According to HSE06, GeC (space group P3m1, no. 156) (under 4 GPa pressure) has a calculated smallest direct gap of 4.360 eV. At the r2SCAN level, molybdenum cobalt silicide (MoCoSi) (space group Pnma, no. 62) shows a formation energy of -0.4 eV/atom. At the WC level, beryllium magnesium telluride (BeMg₆Te₇) (space group R3, no. 146) shows a calculated smallest direct gap of 2.428 eV. At the PBEsol level, nickel gallium selenide (NiGaSe₂) (space group P4̄m2, no. 115) shows an elastic Debye temperature of 248.7 K. At the r2SCAN level, the Ba-Ni-Ga compound BaNi₂Ga₅ (space group Immm, no. 71) shows an elastic Debye temperature of 333.4 K. At the SevenNet-l3i5 (machine-learned potential) level, TaNbAsO7F (space group Amm2) shows a formation energy of -2.2 eV/atom. At the PBEsol level, ScNiO3 (space group Pnma) (spins ferromagnetic) shows a formation energy of -2.2 eV/atom. According to MS2, ordered Mo₂In₀.₅Al₀.₅C (space group P6̄m2, no. 187) has a density of states within about 0.2 eV of the Fermi level of 0.568 states/eV per atom. According to sX-LDA, ordered ZrS₀.₅Se₁.₂₅Te₀.₂₅ (space group P3m1, no. 156) (biaxial ε∥ = -0.75%, (0001) plane) has a density of states within about 0.4 eV of the Fermi level of 0.172 states/eV per atom. According to PBEsol, sodium cobalt nickel oxide (Na₂CoNiO₄) (space group C2/m, no. 12) has a shortest distance from Co to its first shell of neighbours of 1.914 Å and a longest distance from Co to its first shell of neighbours of 1.914 Å. According to PBEsol, scandium nickel aluminum oxide (Sc₂NiAlO₆) (space group R3, no. 146) has a net magnetic moment of 0.1 μB/atom. According to WC, the Zr-Ag-Pb compound ZrAgPb (space group I4/mmm, no. 139) has a density of states within about 0.2 eV of the Fermi level of 0.365 states/eV per atom.